Task: estimate the DFT (r2SCAN) result for NaCuSe₂ in Pnnm.
Answer: mean electron mass 0.67 m_e

Task: estimate the r2SCAN+rVV10 result for C₁₈H₃₄N₄O₆ in P-1.
Answer: mean electron mass 5.80 m_e

Q: What does DFT (r2SCAN) give for NbTcO₄ in I4₁md?
A: The mean electron mass is 2.70 m_e.

Task: estimate the r2SCAN+rVV10 result for BaGe₃Se₄ in Pm.
Answer: mean electron mass 0.32 m_e